First-principles data

A Pb(Al) center in cubic aluminum phosphide was studied in r²SCAN, where its Q_Bader(Pb), q = +1 equals 0.75 e.
Within r²SCAN+rVV10, a Pb(Zn) center in tetragonal ZnMgSe2 (P-4m2, no. 115) (atomically ordered alloy) is found to have a Q_Bader(Pb), q = +2 of 1.04 e, a Q_Bader(Pb), q = +1 of 0.95 e and a Q_Bader(Pb), q = 0 of 0.90 e.